AlB₁₅As₈P₈ [C2], (201̄) face | r2SCAN meta-GGA (remark: may be polar) | surface energy 1.8 J m-2
W₂₄Mo₇Sn [Fm3̄m], (210) face | r2SCAN meta-GGA | surface energy 3.6 J m-2
Ni₂As [P6̄2m], (303̄2) face, nonmagnetic calculation | r2SCAN meta-GGA | surface energy 1.0 J m-2
LiCd2GaS4 [I-42m], (001) surface | r2SCAN+rVV10 | surface energy 0.8 J m-2
AgGaAl₂ [R3̄m], (101̄4) face | r2SCAN meta-GGA | surface energy 0.6 J m-2
VMnCoGa [P4̄3m], (110) face | r2SCAN meta-GGA | surface energy 2.1 J m-2
Sr₃Ga₂As₄ [C2/c], (001) face | r2SCAN+rVV10 | surface energy 0.7 J m-2
Zr₂Fe₃Al [P6₃/mmc], (101̄0) face | r2SCAN+rVV10 | surface energy 2.5 J m-2
AgPt₅Se₈ [F4̄3m], (311) face | r2SCAN meta-GGA | surface energy 0.6 J m-2
AgUF₆ [P4₂/mcm], (112) face | r2SCAN+rVV10 | surface energy 0.3 J m-2
Er2Rh3Ga5 [Ibam], (121) surface | r2SCAN meta-GGA | surface energy 1.6 J m-2
Be26SbSe27 [F-43m], (331) surface | r2SCAN meta-GGA | surface energy 0.5 J m-2
cubic CaTa₂O₆, (100) face | r2SCAN meta-GGA | surface energy 1.3 J m-2
Ag₂HgGeTe₄ [I4̄2m], (102) face | r2SCAN+rVV10 | surface energy 0.4 J m-2
Mn₃Co₄Ge [I4/mmm], (114) face | RPBE | surface energy 2.0 J m-2
Sc2Cu17 [R-3m], (12-32) surface | r2SCAN meta-GGA | surface energy 1.6 J m-2
Ta₆W [R3̄], (213̄1) face | GGA-PBEsol | surface energy 2.7 J m-2
YSb₁₅Br₄₈ [Cm], (111) face | r2SCAN+rVV10 | surface energy 0.2 J m-2
BaGaN [Cmcm], (101) face | r2SCAN meta-GGA | surface energy 0.5 J m-2
Sc3Ge7 [Cmmm], (151) surface | r2SCAN+rVV10 | surface energy 1.1 J m-2
PaPt₅ [P3̄m1], (0001) face | r2SCAN meta-GGA | surface energy 1.2 J m-2
Ba2NiSn6 [Amm2], (100) surface, no spin | r2SCAN meta-GGA | surface energy 0.6 J m-2
NaCuIn₂Te₄ [I4̄], (101) face | r2SCAN+rVV10 | surface energy 0.4 J m-2
Zr4GeN2 [Cmcm], (110) surface | r2SCAN meta-GGA | surface energy 1.9 J m-2
La₈Ti₇Sb₈SiO₄₈ [P312], (101̄1) face | r2SCAN meta-GGA | surface energy 1.0 J m-2
MgCdSn₂P₄ [I4̄], (001) face | r2SCAN meta-GGA | surface energy 0.8 J m-2
Zr₃Bi [I4̄], (110) face | r2SCAN meta-GGA | surface energy 1.2 J m-2
alpha-WC, (101̄1) face | r2SCAN meta-GGA | surface energy 4.1 J m-2 [experimental value: WC (P-6m2): mean surface energy = 2.8 J/m²]
CaYF₅ [C2/c], (041) face | r2SCAN meta-GGA | surface energy 0.6 J m-2
Sr₃(BO₃)₂ [R3̄c], (011̄5) face | r2SCAN meta-GGA | surface energy 0.8 J m-2
matlockite-type BaClF [P4/nmm], (001) surface | r2SCAN meta-GGA | surface energy 0.2 J m-2
Ag2MgSiTe4 [I-4], (102) surface | r2SCAN meta-GGA | surface energy 0.4 J m-2